First-principles data

Formula; Symmetry; Method; Direction-averaged hole mass mh (harmonic mean) [m_0]
CaIn2O4; P2_1/m, No. 11; rMS-RPBEl; 1.845